1. HfCsF₅ (space group No. 12): r2SCAN meta-GGA magnetic moment 0.00 μ_B/atom
2. needle-like strontium hafnium selenide: DFT (PBE) magnetic moment 0.00 μ_B/atom
3. TaHfCdRbO₆ (space group No. 11): r2SCAN meta-GGA magnetic moment 0.00 μ_B/atom
4. Cs2SrSnI6 (space group P4/mmm): r2SCAN+rVV10 magnetic moment 0.00 μ_B/atom
5. silver(I) telluride (Ag₂Te) (space group No. 146): DFT (PBE) magnetic moment 0.00 μ_B/atom
6. YAgTe₂ (space group No. 156): r2SCAN+rVV10 magnetic moment 0.00 μ_B/atom
7. NaSbTe₂ (space group No. 43): r2SCAN meta-GGA magnetic moment 0.00 μ_B/atom
8. TaMn₂CoO₆ (space group No. 1): r2SCAN meta-GGA magnetic moment 0.60 μ_B/atom
9. Fe₄Br₂Cl₁₃ (space group No. 2): r2SCAN+rVV10 magnetic moment 0.00 μ_B/atom
10. Ga₂AuPt₂Sr (space group No. 65): r2SCAN meta-GGA magnetic moment 0.00 μ_B/atom
11. Ti₂Sr₄Ge₃O₁₀ (space group No. 12): r2SCAN meta-GGA magnetic moment 0.00 μ_B/atom
12. AlRbGeO₄ (space group No. 9): DFT (PBE) magnetic moment 0.00 μ_B/atom
13. Rh₄Hf₃Ge₄ (space group No. 71): r2SCAN meta-GGA magnetic moment 0.00 μ_B/atom
14. MnTi₂Si₂ (space group No. 12): r2SCAN meta-GGA magnetic moment 0.00 μ_B/atom
15. MnCuOF₂ (space group No. 5): r2SCAN+rVV10 magnetic moment 0.80 μ_B/atom
16. TiTl₂O₃ (space group No. 62): r2SCAN+rVV10 magnetic moment 0.00 μ_B/atom
17. antimony (Sb) (space group No. 66): r2SCAN+rVV10 magnetic moment 0.00 μ_B/atom
18. sodium iodide (NaI) (space group No. 216): HSE06 hybrid DFT magnetic moment 0.00 μ_B/atom
19. YLiSeS (space group No. 19): r2SCAN meta-GGA magnetic moment 0.00 μ_B/atom
20. Al₂ZnCo (space group No. 102): r2SCAN meta-GGA magnetic moment 0.00 μ_B/atom
21. Mn₄LaKAs₄ (space group No. 123): r2SCAN meta-GGA magnetic moment 0.00 μ_B/atom
22. VTaMnZnO₆ (space group No. 146): r2SCAN meta-GGA magnetic moment 0.00 μ_B/atom
23. PrLiOSe (space group No. 129): DFT (PBE) (remark: 4f moments left out) magnetic moment 0.00 μ_B/atom
24. ordered Ba₀.₇₅Sr₀.₂₅F₂ (space group No. 139): PBE0 magnetic moment 0.00 μ_B/atom
25. PtPb₂TeO₆ (space group No. 146): r2SCAN+rVV10 magnetic moment 0.00 μ_B/atom
26. RuPt3 (space group Pm-3m): r2SCAN meta-GGA magnetic moment 0.00 μ_B/atom
27. Pb₂Pd₃Rb (space group No. 191): r2SCAN meta-GGA magnetic moment 0.00 μ_B/atom
28. Sr₂B₆O₁₁ (space group No. 1): DFT (PBE) magnetic moment 0.00 μ_B/atom
29. TlLiO₂ (space group No. 166): r2SCAN meta-GGA magnetic moment 0.00 μ_B/atom
30. Ga₂Ca₃Ge₂ (space group No. 71): r2SCAN meta-GGA magnetic moment 0.00 μ_B/atom
31. Na3SbTe4 (space group I-43m): r2SCAN+rVV10 magnetic moment 0.00 μ_B/atom
32. PtPdNa₄O₄ (space group No. 47): r2SCAN meta-GGA magnetic moment 0.00 μ_B/atom